Calculated properties

trigonal AlIn3As2Sb2 (space group P3m1) was studied in GGA-PBEsol, where its volume equals 30 Å³ per atom.
Within GGA-PBEsol, SrVF6 (space group R-3m) (+2% biaxial strain in the (11-20) plane) is found to have a volume of 13 Å³ per atom.
Sc4Ag4Al3In (space group Imm2) was studied in r2SCAN+SOC, where its volume equals 19 Å³ per atom.
Within r²SCAN, hexagonal Ga2PdPtTi2 (space group P-6m2) (at p = 12 GPa) is found to have a volume of 14 Å³ per atom.
orthorhombic Zr2TaGe6 (space group C222) was studied in vdW-DF3-opt1, where its volume equals 17 Å³ per atom.
Within MACE-MPA-0 (machine-learned potential), Pt2Au (space group Fmmm) is found to have a volume of 16 Å³ per atom.
Within GGA-PBEsol, TiRu2Sb (space group P4/mmm) is found to have a volume of 15 Å³ per atom.
Within DFT-LDA, rhombohedral Sn2RbCsO3 (space group R-3m) is found to have a volume of 23 Å³ per atom.
Within GGA-PBEsol, tetragonal Al2BaSe4 (space group I4/m) is found to have a volume of 27 Å³ per atom.
orthorhombic Cd3Mg2S4Se (space group Imm2) was studied in WC, where its volume equals 25 Å³ per atom.
rhombohedral ScSn2SbS5 (space group R3m) was studied in DFT-LDA, where its volume equals 23 Å³ per atom.
orthorhombic ZrHfN2 (space group Pmma) was studied in GGA-PBEsol, where its volume equals 12 Å³ per atom.